First-principles data

Calculations on Si on Zr's site next to interstitial O in monoclinic ZrO2 (space group P21/c) (charge +1, spin 1/2, about C1 symmetry, nucleus: Zr with 7 O at 2.06 to 2.25 Å, 3.01 Å from the atom with the most spin) with DD-PBE0 on HSE06 geometries (remark: the sign means little, as η is near 1) yield a quadrupole coupling eQVzz/h of ⁹¹Zr of -25.1 MHz.